1. Li3Cu2Zn4 (No. 164): r²SCAN+rVV10 magnetic moment 0.00 μB per atom